Computed values

HSE06 run on CsO3Cl (space group P21/m) finished: ⟨d⟩ from the Cs site to its 9 NNs = 3.273 Å